Calculated properties

crystal, symmetry, case, functional, mean atomic volume [Å³/atom]
RbCs3S2, P-4m2, at 0.5 GPa, PBEsol, 40.4